r2SCAN meta-GGA gives the point defect Al_C in Ge5C in No. 119 (1/5 substitution) a density of states within about 0.4 eV of the Fermi level of 0.138 states/eV per atom.